At the LAK on r2SCAN geometries level, a Zn atom (bonded to 4 O; 3.69 Å from the defect) at interstitial H (charge +1; as a hydroxyl; nearest metals Zn at 2.3 Å, Zn at 2.4 Å, Zn at 2.4 Å, Zn at 2.6 Å and Zn at 2.7 Å) in a-InGaZnO (In:Ga:Zn = 1:1:4) (remark: such values missed their lab check; a learned potential made the glass; includes a lasting rearrangement of the glass) shows a C_Q(⁶⁷Zn) of -32.3 MHz.
According to r2SCAN+rVV10, a stack of α-In2Se3-type In2S3 (fourfold side down), α-In2Se3-type In2S3 (fourfold side up) and α-In2Se3-type In2S3 (fourfold side down) (bottom to top) in AbBcA BaCcB CaAbC stacking (site order: bottom to top, uppercase = anion) (remark: not checked against measurements) has a layer 2 character of the conduction-band minimum (bottom layer = 1) of 44 % and a layer 3 character of the conduction-band minimum (bottom layer = 1) of 46 %.
At the HSE06 ΔSCF level, an O atom (bonded to 2 Si at 1.63 Å with an angle of 130°; 0.1 Å into the amorphous Hf0.5Zr0.5O2 from the interface) in a stack of amorphous Hf0.5Zr0.5O2 on amorphous SiO2 (remark: atoms' shifts narrowly missed their lab check; one small model of the interface) shows a ΔEB(O 1s) referenced to the average line position inside the a-Hf0.5Zr0.5O2 layer of 1.60 eV.
According to RPBE//rev-vdW-DF2, AlH(CH3) adsorbed on Al-terminated Al3Ta(110) (remark: the same calculation in rev-vdW-DF2 missed its lab check) has a formation energy relative to Al(s) and CH4(g) of 0.38 eV.
At the HSE06 (relaxed in HSE06) level, interstitial oxygen in amorphous indium gallium oxide (In:Ga = 1:5) (at a site where it rests at charge 0 as a peroxide ion, with O bonded to Ga at 1.97 Å, Ga at 2.01 Å, and O bonded to Ga at 1.95 Å, In at 2.23 Å, Fermi level at the conduction band minimum, against ½O2) (remark: a learned potential made the glass; not checked against measurements, and a related check on crystals missed; one site in one model) shows a defect formation energy, q = 0 of 0.90 eV, a defect formation energy, q = -1 of 0.34 eV and a defect formation energy, q = -2 of -1.29 eV.
At the transition-state theory on r2SCAN+rVV10 level, the reaction Ru(tmm)(CO)3 → Ru(tmm)(CO)2* + CO (Ru(tmm)(CO)3 = tricarbonyl(trimethylenemethane)ruthenium) at a full inhibitor layer of bis(dimethylamino)dimethylsilane (bound by SiMe2(NMe2)2 + H* → SiC4H12N* + C2H7N; 1.4 per nm²), less one molecule per cell, on Cu2O(100) slab with 5.6 bridge-bonded OH per nm² (native Cu oxide model) (10 Pa gas pressure, 1.43 nm² cell) (remark: not checked against measurements; with estimated vibrations) shows an Arrhenius-form activation energy for release of the gaseous product from the surface at 250 °C of 0.47 eV, a lg(A/s⁻¹), desorption of the gaseous product, T = 250 °C of 15.8 and a 250 °C desorption rate constant of the gaseous product, as log10(k/s⁻¹) of 11.3.
At the r²SCAN level, wurtzite GaN with Sc on 33.3% of the cation sites, with the dopants filling adjacent basal planes in turn (stress-free, Ga32Sc16N48 cell) shows an a-axis length of 3.286 angstrom and a unit-cell parameter c of 5.292 angstrom.
At the r2SCAN-D4/SMD//B3LYP-D4 level, Si-N bond breaking by H2O (H3PO4-assisted, aqueous, Si3N4 cluster model Si(NHSiH3)F2-NHSiH3) (3 additional explicit H₂O, etchant at 1 mol L⁻¹, alternative pathway (associative) rather than the lowest found) (remark: this method missed its lab check; ωB97M-V's Si-N barriers are far below those from measured etch rates) shows an overall free-energy barrier ΔG‡ (25 °C, largest climb from the reactants or any earlier minimum) of 63.1 kJ/mol.
At the r²SCAN level, LiNbO3 [R3c] (LiNbO3-type structure, in compression along [10-10], other stresses relaxed) shows a true compressive stress at 12% compression of 27.7 GPa, a true compressive stress at 14% compression of 33.1 GPa and a true compressive stress at 16% compression of 38.9 GPa.
At the r2SCAN+rVV10 level, an unsupported 8-cation-layer Hf0.5Zr0.5O2 (-101) slab cleaved from the monoclinic P21/c phase (alternating Hf/Zr planes, 1 extra O in peroxide form per face per 35 Å² cell) (remark: not checked against measurements) shows an interplanar spacing of cation planes 1 and 2, indexed from the surface with the higher vacuum energy level of 1.834 angstrom, an interplanar spacing of cation planes 2 and 3, indexed from the surface with the higher vacuum energy level of 2.026 angstrom, an interplanar spacing of cation planes 3 and 4, indexed from the surface with the higher vacuum energy level of 1.995 angstrom, an interplanar spacing of cation planes 4 and 5, indexed from the surface with the higher vacuum energy level of 1.966 angstrom, an interplanar spacing of cation planes 5 and 6, indexed from the surface with the higher vacuum energy level of 2.020 angstrom and an interplanar spacing of cation planes 6 and 7, indexed from the surface with the higher vacuum energy level of 1.995 angstrom.
At the HSE06 level, W at the Ti position in anatase titania shows a distance between W and its nearest neighbor O in the +2 charge state of 1.88 angstrom, an off-center displacement of W (charge state +2) of 0.00 angstrom, a distance between W and its nearest neighbor O in the +1 charge state of 1.93 angstrom and an off-center displacement of W (charge state +1) of 0.01 angstrom.
According to r2SCAN with a full core hole, an O atom (of a hydroxyl; neighbours In at 2.20 Å (which has 5 O), In at 2.27 Å (6 O), In at 2.42 Å (6 O); H at 0.970 Å; 0.97 Å from the defect) at interstitial H (charge +1; as a hydroxyl; nearest metals In at 2.6 Å, In at 2.7 Å, In at 2.7 Å, Zn at 2.8 Å and Ga at 3.2 Å) in amorphous In-Ga-Zn oxide (In:Ga:Zn = 2:1:1) (1 eV broadening, energy scale calibrated to ZnO's measured peak) (remark: such values missed their lab check; a learned potential made the glass) has an O K-edge absorption onset at a cross section of 0.25 Mb of 533.04 eV, an E_centroid (O K-edge XAS, 528–548 eV) of 539.19 eV, an O K-edge XAS peak position (1st of 2 peaks) of 534.6 eV and an O K-edge NEXAFS peak energy (2nd peak out of 2) of 537.9 eV.
At the optB86b-vdW on r2SCAN geometries level, vacancy-mediated Mg diffusion in TiAl3 (titanium trialuminide) [I4/mmm] (replacing aluminum, with an aluminum-site vacancy as its partner) (remark: not checked against measurements; an upper bound; activation energies built on it missed their lab check) shows an Em in the (001) plane of 1.17 eV, an upper bound on the 3D migration barrier of 1.64 eV and an energy of the highest solute–vacancy exchange transition state above the lowest-energy solute–vacancy pair of 0.92 eV.
According to PBE0-D3(BJ)//ωB97X-D3(BJ), gaseous PdOF⁺ (triplet, cation of: fluorooxopalladium) (remark: the singlet is spin-contaminated, so the true gap is probably about twice this) has a singlet–triplet electronic energy gap (ES − ET) of 0.41 eV.
At the transition-state theory on rev-vdW-DF2//r2SCAN+rVV10 level, HfCl4 adsorbed on a full inhibitor layer of aniline (bound by aniline → C6H6N* + H*; 2.7 per nm²), less one molecule per cell, on clean NiSi(010) (Pnma setting, b the shortest axis) (10 Pa gas pressure, 1.13 nm² cell) (remark: not checked against measurements; the slab has a lower form; with estimated vibrations) shows a log10 of the equilibrium fractional coverage by the intact molecule at 250 °C, ignoring reactions of -3.2.
According to PBEsol on HSE06 geometries, the F-Al pair (F_i–Al_Ga) in InGaZnO4 (IGZO) [P2/m] (row-wise ordering of Ga and Zn, pseudo-C1 defect with charge q = 0 and electron spin S = 1/2) has a summed spin population Σρ(Al) of 0.00 electrons, a summed spin population Σρ(F) of 0.05 electrons, a summed spin population Σρ(Ga) of -0.01 electrons, a summed spin population Σρ(In) of 0.00 electrons, a summed spin population Σρ(O) of 0.91 electrons and a summed spin population Σρ(Zn) of 0.04 electrons.
According to r²SCAN, an O atom (bonded to 1 In and 3 Zn; 3.81 Å from the defect) at an O vacancy holding two H (charge +2; as one H on metal and a hydroxyl; the missing O was bonded to 1 In, 1 Ga and 2 Zn; nearest metals Ga at 1.9 Å, Zn at 2.0 Å, Zn at 2.2 Å, In at 3.1 Å and Ga at 3.5 Å) in amorphous In-Ga-Zn oxide (In:Ga:Zn = 1:3:6) (remark: such values missed their lab check; a learned potential made the glass) has a ¹⁷O quadrupolar coupling constant C_Q of -2.52 MHz and a ηQ of 0.40.
At the HSE06 on r2SCAN geometries level, an H atom (of a hydroxyl; nearest O at 0.976 and 2.23 Å; its O has Ga at 1.96 Å (which has 5 O), In at 2.37 Å (5 O), In at 2.40 Å (6 O)) at interstitial H (charge +1; as a hydroxyl; nearest metals Ga at 2.4 Å, In at 2.6 Å, In at 2.7 Å, In at 3.0 Å and Ga at 3.3 Å) in a-InGaZnO (In:Ga:Zn = 2:2:1) (remark: such values missed their lab check, which had only other elements; a learned potential made the glass; includes a lasting rearrangement of the glass) shows a ²H quadrupole coupling constant C_Q of 0.268 MHz and a ηQ of 0.05.
According to r2SCAN+rVV10, the band of the Si-N stretch of NH2 bonded to Si (mixed with the motion of the slab's own bonds; 2 modes per cell) at the reacting site before the step N-H* + HfCp(NMe2)3 → N-Hf(C5H5)(NMe2)2* + HNMe2 on β-Si3N4(0001) with 6.0 NH2 and 6.0 NH per nm² (1.5 nm² cell) (remark: not checked against measurements) has an IR intensity per cell with the field normal to the surface of 45 km/mol.
At the transition-state theory on optB88-vdW//r2SCAN+rVV10 level, the reaction SiH2(NEt2)2 → SiH(NEt2)2* + H* (SiH2(NEt2)2 = bis(diethylamino)silane) at a full inhibitor layer of aniline (bound by aniline → C6H6N* + ½ H2; 2.6 per nm²) on bare Mo(110) surface (10 Pa gas pressure, 1.54 nm² cell) (remark: not checked against measurements; a product has no bond to the surface, and might desorb; assumes that the H is carried off; with estimated vibrations) shows a log10(net TOF / s⁻¹) at 150 °C, without competing reactions of -13.8, a log10(net TOF / s⁻¹) at 250 °C, without competing reactions of -11.8 and a log10(net TOF / s⁻¹) at 350 °C, without competing reactions of -10.4.
At the r2SCAN-D4/SMD//B3LYP-D4 with 12 explicit outer waters level, [VOCl(H2O)4]⁺ + Cl⁻ ⇌ [VOCl2(H2O)3] + H2O in water (remark: the same calculation in ωB97M-V/SMD missed its lab check; the method's mean absolute error on like measurements is 1.9 log units) shows a log K for binding at 25 °C of -2.4.
According to B2GP-PLYP-D3(BJ)//ωB97X-D3(BJ), the PbI + I channel of gas-phase PbI2 dissociation (remark: not checked against measurements) has a BDE(0 K) of 2.38 eV.
At the PBE0-D3(BJ)//ωB97X-D3(BJ) level, dissociative ionization of gaseous YCl3(NH3) to YCl3⁺ + NH3 + 2e⁻ by electron impact (remark: not checked against measurements) shows a thermodynamic threshold energy at 0 K of 11.86 eV.
According to ωB97M-V without VV10//ωB97X-D3(BJ), gaseous Hf(NMe2)4 (name: tetrakis(dimethylamido)hafnium (TDMAH)) has a dipole moment of 0.00 D.
At the HSE06 (relaxed in HSE06) level, interstitial oxygen in amorphous gallium zinc oxide (Ga:Zn = 5:1) (peroxide dumbbell when relaxed at charge 0, O–Ga bonds of 1.93/1.95 Å at one end and 2.02/2.04 Å at the other, εF at CBM, vs. ½O2) (remark: a learned potential made the glass; not checked against measurements, and a related check on crystals missed; one site in one model; includes a lasting rearrangement of the glass) shows a defect formation energy, q = 0 of 0.92 eV, a defect formation energy, q = -1 of -0.57 eV and a defect formation energy, q = -2 of -2.62 eV.
At the RPBE level, the (41-51) twin boundary in hcp Ru (remark: not checked against measurements) shows a work of separation, W_sep of 3.87 J m⁻².
At the PBE0-D3(BJ)//ωB97X-D3(BJ) level, the gas-phase dissociation GeH3(NEtMe) → GeH2(NEtMe) + H (remark: not checked against measurements) shows a BDE(0 K) of 3.19 eV.
According to r2SCAN+rVV10, monoclinic (P21/c) HfO2 with Si on 6.25% of the cation sites (clamped to the polar phase's (111) plane at -2% biaxial strain, in its own lowest orientation, one quasi-random Hf30Si2O64 cell) (remark: not checked against measurements; the monoclinic phase is strongly distorted) has an energy difference from the polar Pca2_1 film, E − E_film(Pca2_1) of -32.1 meV per formula unit.
According to LAK ΔSCF on r2SCAN geometries, an O atom (neighbours Ga at 1.87 Å (which has 4 O), Zn at 1.91 Å (3 O), Zn at 2.07 Å (4 O), Zn at 2.10 Å (4 O); 2.84 Å from the defect) at an O vacancy (charge +2; the missing O was bonded to 4 Zn; nearest metals Zn at 1.9 Å, Zn at 2.4 Å, Zn at 2.7 Å, Zn at 2.8 Å and Ga at 3.1 Å) in Ga-Zn-O in the amorphous phase (Ga:Zn at. ratio 1:5) (remark: not checked against measurements; a learned potential made the glass; includes a lasting rearrangement of the glass; without the cell's charged background, about 0.2 eV higher per unit of positive charge) has an O 1s BE shift vs. mean O BE of the defect-free film of 0.52 eV.
At the r2SCAN-D4//ωB97X-D3(BJ) level, the gas-phase reaction NH3 + Si(OCH3)(OSiH3)3 → CH3OH + Si(NH2)(OSiH3)3 (second reactant: a molecular model of a methoxy group; surface modeled: silica) (remark: not checked against measurements) shows an enthalpy barrier at 298 K with respect to the free reactants on the singlet potential energy surface of 119.7 kJ/mol.
According to RPBE on r2SCAN+rVV10 geometries, the Mo(001)/Pca2_1-Hf0.5Zr0.5O2(001)/Mo(001) junction in short circuit (single-domain cation-ordered film of 8 cation layers, sharp interfaces, bcc Mo electrodes strained to the film lattice, P relative to cubic fluorite) (remark: the same calculation in HSE06 missed its lab check; the electrode is strained by up to 5.6%) has a Schottky barrier for electrons ΦBn (P away from the contact) of 1.31 eV, an electron Schottky barrier height with polarization pointing toward the interface of 1.57 eV, a hole Schottky barrier height with polarization pointing away from the interface of 2.84 eV and a hole barrier Φh at the interface with positive bound polarization charge of 2.58 eV.
At the r²SCAN level, a free-standing 1.2 nm thick (100) film of Al [Fm-3m] (6 atomic layers) (remark: this method missed its lab check on elements' work functions) shows an electron work function of 4.32 eV.